DFT results

Hf2TiCrN4 (I-4m2), neutral point defect Cr_Ti, relative to the pure elements, supercell of 32 atoms by DFT-PBEsol => formation energy E_f 2.74 eV